DFT results

| Crystal | Symmetry | System | Theory | Remark | Result |
|---|---|---|---|---|---|
| a free-standing (111) film of 10 cation layers cut from polar orthorhombic (Pca21) ZrO2 | - | polar axis c, with 1 × (F⁻ added on the positive face and O replaced by F on the negative face) per 46 Å² cell | one-shot HSE06 on r2SCAN+rVV10 orbitals and geometries | not checked against measurements | surface energy (mean of both faces, relative to the crystal and free HF and H2O at 0 K) 0.7 J/m²; energy relative to the bulk monoclinic (P21/c) phase and free HF and H2O at 0 K 167.4 meV per cation; energy of the crystal that it was cut from relative to the bulk monoclinic (P21/c) phase 62.4 meV per cation; energy change from the bare film (per pair of charges put on the faces, taking up HF and giving off H2O, negative if favorable) -3.638 eV; change in ionisation energy from the bare film (from the bulk band edge, mean of both faces) -0.14 eV |
| OsF + F⁻ channel of DEA to gaseous OsF₂ | - | - | ωB97M-V//ωB97X-D3(BJ) | not checked against measurements; includes a large, rough spin-orbit shift | thermochemical threshold energy at 0 K 1.83 eV |
| bulk CoCl₂ crystal | R-3m | etch reaction CoCl2(s) + H2(g) → CoHCl(g) + HCl(g) | r2SCAN+rVV10 | a structure isn't fully relaxed | overall reaction energy per atom removed 4.02 eV |
| the gas-phase reaction LaCl3(NH3) → LaCl3 + NH3 | - | - | ωB97M(2)//PBE0-D3(BJ) | not checked against measurements | bond dissociation enthalpy at 298 K 119.4 kJ/mol |